DFT results

Within PBE, PdIrCo3 [P2/m] (remark: doubtful: it includes the strain energy of another functional's geometry) is found to have an E$_{form}$ of 0.1 eV/atom.
monoclinic Cd2 Ni3 Sn2 [C2/m] was studied in MACE-MPA-0 (machine-learned potential), where its E$_{form}$ equals -0.1 eV/atom.
Within PBE+D3(BJ), rhombohedral Mg3 Se4 Zn1 [R-3m] (remark: doubtful: it includes the strain energy of another functional's geometry) is found to have an E$_{form}$ of -1.1 eV/atom.
rhombohedral Ge1 Se2 Sn1 [R3m] was studied in optB88-vdW (remark: doubtful: it includes the strain energy of another functional's geometry), where its E$_{form}$ equals -0.4 eV/atom.